First-principles data

r2SCAN+rVV10 predicts that L12 FePd3 (P = 5 GPa) has a N(E) within ~0.2 eV of EF of 0.597 states/eV per atom, a ⟨vF⟩ of 3.974 10⁵ m/s, a spin polarisation in the vicinity of the Fermi level of -46.95 % and a largest atomic spin magnetic moment of 3.478 μ_B. As measured, FePd3 (Cu3Au type, Pm-3m) at ambient pressure has an ordered moment of 2.73 μB (for Fe, 300 K, neutron diffraction and magnetization). r²SCAN predicts that VRh (Cmmm) has a N(E) within ~0.2 eV of EF of 0.585 states/eV per atom and a ⟨vF⟩ of 3.155 10⁵ m/s. LAK gives Fr2CuBr5 (P4/mmm) a N(E) within ~0.2 eV of EF of 0.511 states/eV per atom. HSE gives NiPtAl2 (P4/mmm) (+0.8% [001] uniaxial strain) a N(E) within ~0.2 eV of EF of 0.323 states/eV per atom, a ⟨vF⟩ of 8.500 10⁵ m/s, a total energy per atom referenced to zero strain of 0.388 meV atom⁻¹ and a σ_uniaxial (tensile > 0) of 0.903 GPa. HSE predicts that Hf3TiPd2 (P4mm) (-0.8% (001) biaxial strain) has a N(E) within ~0.2 eV of EF of 0.529 states/eV per atom, a total energy per atom referenced to zero strain of 0.146 meV atom⁻¹ and a mean in-plane stress σ∥ (positive = tensile) of -0.631 GPa. r2SCAN+SOC gives RuPt (P4/mmm) a N(E) within ~0.2 eV of EF of 1.336 states/eV per atom. GGA-PBEsol gives copper a N(E) within ~0.2 eV of EF of 0.296 states/eV per atom, a ⟨vF⟩ of 10.96 10⁵ m/s, a polycrystalline shear modulus in the Voigt-Reuss-Hill approximation of 58.58 GPa, an isotropic Young's modulus in the Voigt–Reuss–Hill (VRH) scheme of 157.1 GPa, an elastic modulus C11 of 204.4 GPa and an elastic modulus C12 of 144.6 GPa. As measured, it has a shear modulus of 44 GPa (fcc), a Young's modulus of 129.8 GPa (isotropic), a C11 of 168.3 GPa (fcc) and a C12 of 124.9 GPa (0 K, adiabatic). HSE12 predicts that InHgBi2P2 (Pm) (in the unit cell of InHgBi2As2) has a N(E) within ~0.2 eV of EF of 0.336 states/eV per atom. AM05 gives ZrPdAuZn (F-43m) a N(E) within ~0.2 eV of EF of 0.611 states/eV per atom and a ⟨vF⟩ of 5.034 10⁵ m/s. HSE gives YGaH6 (R-3m) a N(E) within ~0.2 eV of EF of 0.047 states/eV per atom. GGA-PBEsol gives Ta2WMo (Fm-3m) (remark: doubtful) a N(E) within ~0.2 eV of EF of 0.694 states/eV per atom and a ⟨vF⟩ of 6.898 10⁵ m/s. GGA-PBEsol predicts that PtCu3 (P63/mmc) has a N(E) within ~0.2 eV of EF of 0.373 states/eV per atom, a polycrystalline shear modulus in the Voigt-Reuss-Hill approximation of 55.66 GPa, an isotropic Young's modulus in the Voigt–Reuss–Hill (VRH) scheme of 152.4 GPa, an E − E(Pm-3m) of 22.53 meV atom⁻¹, a Hill-averaged Poisson ratio of 0.369 and a longitudinal acoustic velocity (polycrystalline average) of 4.547 km s⁻¹. r²SCAN predicts that MnCo4Cd2In (Pmmm) has a N(E) within ~0.2 eV of EF of 0.477 states/eV per atom, a spin polarisation in the vicinity of the Fermi level of -31.58 % and a largest atomic spin magnetic moment of 3.668 μ_B. r2SCAN+rVV10 gives Hf2Zr2P (P-3m1) a N(E) within ~0.2 eV of EF of 0.832 states/eV per atom. r²SCAN gives ScTiN (P-6m2) a N(E) within ~0.2 eV of EF of 0.408 states/eV per atom, an isotropically averaged Drude plasma energy of 2.279 eV, a basal-plane Drude plasma energy ħω_p of 2.359 eV, an unscreened plasma frequency along c of 2.108 eV, an orientation-averaged ρλ product of 29.29 10⁻¹⁶ Ω m² and a resistivity–mean free path product in the basal plane of 28.96 10⁻¹⁶ Ω m². GGA-PBEsol gives ScZrRuCu (P4mm) a N(E) within ~0.2 eV of EF of 0.789 states/eV per atom, a polycrystalline shear modulus in the Voigt-Reuss-Hill approximation of 53.92 GPa, an isotropic Young's modulus in the Voigt–Reuss–Hill (VRH) scheme of 142.5 GPa, an elastic modulus C11 of 221.8 GPa, an elastic modulus C12 of 98.67 GPa and an elastic modulus C13 of 97.25 GPa. HSE12s+SOC gives Ni4AlAs3 (P-6m2) a N(E) within ~0.2 eV of EF of 0.326 states/eV per atom. GGA-PBEsol predicts that IrGa2 (Fm-3m) has a N(E) within ~0.2 eV of EF of 0.425 states/eV per atom, a ⟨vF⟩ of 8.730 10⁵ m/s, a polycrystalline shear modulus in the Voigt-Reuss-Hill approximation of 28.10 GPa, an isotropic Young's modulus in the Voigt–Reuss–Hill (VRH) scheme of 79.42 GPa, an elastic modulus C11 of 179.7 GPa and an elastic modulus C12 of 138.8 GPa. GAM predicts that SiGe (R3) (P = 5 GPa) has a N(E) within ~0.2 eV of EF of 0.093 states/eV per atom. vdW-DF-cx gives Ta3Au (Cmmm) a N(E) within ~0.2 eV of EF of 0.796 states/eV per atom and a ⟨vF⟩ of 4.064 10⁵ m/s. optB86b-vdW predicts that Fe2Pd (Fd-3m) has a N(E) within ~0.2 eV of EF of 0.768 states/eV per atom, a spin polarisation in the vicinity of the Fermi level of -12.66 % and a largest atomic spin magnetic moment of 2.264 μ_B. GGA-PBEsol gives LaSc2Ga3 (P4/mmm) a N(E) within ~0.2 eV of EF of 0.500 states/eV per atom, a polycrystalline shear modulus in the Voigt-Reuss-Hill approximation of 37.80 GPa, an isotropic Young's modulus in the Voigt–Reuss–Hill (VRH) scheme of 97.07 GPa, an elastic modulus C11 of 92.70 GPa, an elastic modulus C12 of 67.30 GPa and an elastic modulus C13 of 61.17 GPa. HSE gives Ta2Fe (P-3m1) (P = 2.5 GPa) a N(E) within ~0.2 eV of EF of 0.269 states/eV per atom. optB88-vdW gives TiMoAuAl (Pmmm) a N(E) within ~0.2 eV of EF of 0.646 states/eV per atom and a ⟨vF⟩ of 3.040 10⁵ m/s. GGA-PBEsol predicts that MgScTiCSn (Pmmm) (+2.25% uniaxial strain along [010], other dimensions held) has a N(E) within ~0.2 eV of EF of 0.604 states/eV per atom, a total energy per atom referenced to zero strain of 4.975 meV atom⁻¹ and a σ_uniaxial (tensile > 0) of 4.088 GPa. GGA-PBEsol gives MgSi (P21/m) a N(E) within ~0.2 eV of EF of 0.259 states/eV per atom, a ⟨vF⟩ of 6.762 10⁵ m/s, an isotropically averaged Drude plasma energy of 4.460 eV and an orientation-averaged ρλ product of 20.16 10⁻¹⁶ Ω m². WC predicts that Zr2AuCd (P4mm) has a N(E) within ~0.2 eV of EF of 0.422 states/eV per atom and a ⟨vF⟩ of 4.634 10⁵ m/s. HSE12 predicts that platinum (I4/mmm) has a N(E) within ~0.2 eV of EF of 0.707 states/eV per atom and a ⟨vF⟩ of 10.67 10⁵ m/s. SCAN predicts that SrAgO2 (P4/mmm) has a N(E) within ~0.2 eV of EF of 0.150 states/eV per atom and a ⟨vF⟩ of 8.544 10⁵ m/s. PBEsol+SOC predicts that trigonal barium silicide has a N(E) within ~0.2 eV of EF of 0.327 states/eV per atom and a ⟨vF⟩ of 5.500 10⁵ m/s. HSE12s predicts that Y2AlSi2 (Immm) has a N(E) within ~0.2 eV of EF of 0.405 states/eV per atom. HSE gives MgAu3B (Amm2) (in the unit cell of MgRh3B) a N(E) within ~0.2 eV of EF of 0.374 states/eV per atom.